Computed values

[PBEsol on HSE06 geometries] wurtzite AlN (P63mc), C on N's site next to Zn on Al's site, charge -1, spin 1/2, about C3v symmetry, nucleus: Al with 3 N at 1.89 to 1.92 Å and 1 C at 1.91 Å, 1.91 Å from the atom with the most spin, mean of 3 alike: ²⁷Al quadrupolar coupling constant = -7.93 MHz, spin-up minus spin-down electron count in the atom's Voronoi cell = 0.011 electrons
[ωB97X-D3(BJ)] the transition state of the gas-phase protolysis Ru(NH2)2F3 + NH3 → Ru(NH2)3F2 + HF, doublet path: length of the Ru-F bond being cleaved = 2.35 Å, Ru-F Mayer bond order (breaking bond) = 0.30, length of the H-N bond being cleaved = 1.32 Å, H-N Mayer bond order (breaking bond) = 0.41, Ru-N distance (forming bond) = 1.99 Å, Mayer bond order of the developing ruthenium–nitrogen bond = 0.81
[LAK on r²SCAN geometries] P6₃mc phase of InN with 2.78% of its indium atoms replaced by silicon (8.9×10²⁰ cm⁻³), neutral dopants in a periodic supercell, undoped r2SCAN lattice parameters, without SOC (remark: the same calculation in HSE06 missed its lab check): rigid-band optical mass m*_opt along c of the undoped crystal at matched electron density = 0.391 mₑ, Drude effective mass transverse to the c axis of the dopant-free host with the same number of electrons in rigid bands = 0.425 mₑ
[DFT (r2SCAN)] In-doped α-Ga2O3 (R-3c) with 6.25% of the Ga sites substituted (2.6×10²¹ cm⁻³), neutral dopants in a periodic supercell, undoped r2SCAN lattice parameters, without SOC (remark: the same calculation in HSE06 missed its lab check): calculated dopant-induced band-gap change ΔEg between host-derived band edges = 0.022 eV
[DFT (r2SCAN)] amorphous 2:1:3 indium-gallium-zinc oxide, Zn atom (bonded to 4 O at 1.98 to 2.06 Å), quenched, defect-free, sample ID 3 (remark: such values missed their lab check; a learned potential made the glass): ⁶⁷Zn NQCC (C_Q) = -18.9 MHz, asymmetry parameter η of the electric field gradient tensor = 0.68
[ωB97X-D3(BJ)] gas-phase oxygen transfer Ir(acac)(cod) + N2O → IrO(acac)(cod) + N2, acac: acetylacetonate, cod: 1,5-cyclooctadiene: entropy of activation along the spin-triplet route from free reactants at 298 K (1 bar standard state) = -135.2 J/(mol K), zero-point energy contribution to the activation enthalpy relative to the separated reactants on the triplet pathway = -6.8 kJ mol⁻¹
[optB86b-vdW] a bilayer of PtSSe (Se-Pt-S from the bottom) on SnS2 in AbC CaB stacking, sites lettered from the bottom, anions in capitals, strained to a common lattice (remark: not checked against measurements): electrostatic potential step Δφ across the slab (vacuum above minus below) = -769.8 mV
[DFT (r2SCAN)] complex of hydrogen with germanium-site boron close to where GeO2 meets (001)-oriented Ge, 3.6 angstroms inside the germanium from interface 1 (remark: one site in one model; not checked against measurements): energy released on binding a free H atom, with the defect in charge state -1 both before and after = 1.70 eV, E_bind (isolated H atom reference, EF = E_VBM(Ge), > 0 if bound) = 1.96 eV, Eb vs. free H atom (EF at Ge midgap, positive if bound) = 1.83 eV, energy required to remove H as a free atom with EF at the bottom of the Ge conduction band = 1.70 eV
[rev-vdW-DF2] decomposition of adsorbed CH3CCCHCCHCH to adsorbed CHCHCCHC and adsorbed CH3C on Co/Si-terminated CoSi2(110): d(C–C) at the saddle point for the bond being cleaved = 2.11 Å, imaginary frequency of the transition state (magnitude, rigid slab) = 324 cm⁻¹, net Bader charge on the adsorbate in the activated complex = -3.31 e, ΔE_ZPE‡ for the forward reaction = -0.03 eV
[rev-vdW-DF2] subsurface interstitial H under the Mo(100) surface, the most weakly bound atom of an adsorbed layer of 15.1 H atoms/nm² (12 per cell), with the others left on the surface, most stable site up to 2.15 Å deep: largest H-induced displacement of a host atom (all H atoms in the cell combined) = 0.38 Å, lattice distortion energy of the host per cell, induced by all H atoms together = 1.17 eV
[hybrid DFT (HSE06)] stibnite (antimony trisulfide), P interstitial, μi = μi(pure element) for every species (remark: a lower state may be missing; not checked against measurements): defect formation enthalpy with the Fermi energy at midgap = 1.09 eV, energetically most favorable charge state, Fermi level halfway between VBM and CBM = 3 e, E_f(q = +3, EF = E_VBM) = -1.67 eV, E_f(q = +1, EF = E_VBM) = 0.29 eV, E_f(q = -1, EF = E_VBM) = 2.52 eV, E_f(q = -3, EF = E_VBM) = 5.73 eV
[HSE06-D3(BJ)//r²SCAN+rVV10] clean GaAs(110) surface, reaction Zn(C2H5)2(g) → ZnC2H5* + C2H5* (dissociative adsorption; ZnC2H5 goes to the As atom and C2H5 to the Ga atom) at two top atoms that face each other across a trough (bare Ga and bare As), slab model with a 1.35 nm² lateral cell (remark: r2SCAN+rVV10 missed its lab check on barriers): forward reaction barrier from the adsorbed state = 0.06 eV, ΔE‡ measured from the infinitely separated reactants = -1.08 eV, reverse barrier = 0.22 eV, overall reaction barrier, maximum energy rise from any state to a subsequent state = 0.06 eV
[RPBE//r²SCAN+rVV10] bare Ta(110), reaction NMe2* + H* → HNMe2 (ligand's removal by adsorbed hydrogen; following HNMe2 → NMe2* + H*), 1.23 nm² cell (remark: not checked against measurements): activation energy = 1.50 eV, reverse barrier from the adsorbed products = 0.78 eV, Ea,overall incl. desorption (largest energy increase from any state to a later one) = 1.50 eV
[LAK on r²SCAN geometries] amorphous In-Ga-Zn oxide (In:Ga:Zn = 2:1:2), Zn atom (bonded to 4 O; 2.55 Å from the defect) at interstitial H (charge +1; as a hydroxyl; nearest metals Zn at 2.5 Å, Ga at 2.5 Å, Zn at 2.5 Å, In at 2.7 Å and In at 2.7 Å) (remark: such values missed their lab check; a learned potential made the glass; includes a lasting rearrangement of the glass): ⁶⁷Zn NQCC (C_Q) = -24.0 MHz
[transition-state theory with Eckart tunneling on ωB97M-V//ωB97X-D3(BJ)] protolytic elimination of HCl from SiCl3F + HF to form SiCl2F2 in the gas phase (remark: this method missed its lab check on rates): log₁₀ reaction probability per collision (100 °C, high-pressure limit) = -19.8, log₁₀ reaction probability per collision (200 °C, high-pressure limit) = -16.5, log₁₀ reaction probability per collision (300 °C, high-pressure limit) = -14.3, log₁₀ reaction probability per collision (400 °C, high-pressure limit) = -12.7
[HISS + one-dimensional multiphonon theory with HSE06 coupling] rutile SnO2 (P42/mnm), In on Sn's site, net spin 1 μB at charge 0 and 0 μB at charge -1 (remark: other routes probably dominate; such values missed their lab check badly, and real capture can be far faster): direct multiphonon electron capture cross-section at 300 K, charge state 0 = 6.6e-24 cm²